DFT results

- scission of surface-bound AlH(CH3)2 into surface-bound AlH(CH3) and CH3 on the Al/Sc termination of Al3Sc(111): harmonic transition-state theory on r²SCAN+rVV10//rev-vdW-DF2 (remark: the same calculation in rev-vdW-DF2 missed its lab check on barriers) lg(k_fwd/s⁻¹) at 200 °C 6.8, lg(k_fwd/s⁻¹) at 300 °C 7.9, lg(k_fwd/s⁻¹) at 400 °C 8.6, lg(k_rev/s⁻¹) at 300 °C, site-normalised, unit coverages 6.8, log10 γ at 300 °C, γ = reaction probability per gas-surface collision 0.0
- Si(100)-(2×1) with one Si–NH2 and one Si–H on every dimer (same-side NH2 ordering along the row), reaction N-H* + SiH(NMe2)3 → N-SiH(NMe2)2* + HNMe2 (first ligand exchange), calculated in a cell of 1.18 square nanometers: r²SCAN+rVV10 outward dipole moment of the cell at the transition state relative to the unreacted surface 0.51 e Å, Hirshfeld partial charge of the reacting H at the TS 0.07 e, Hirshfeld partial charge of the reacting Si at the TS 0.42 e, reaction-induced change in the cell's outward surface dipole, with any gaseous byproduct removed, relative to the surface before the step 0.13 e Å